First-principles data

According to r2SCAN disordered spins, mean field, NaMn2AuP2 (space group I4mm) (transition: Néel) has a Néel temperature in the mean-field approximation from disordered local moments of 2097 K.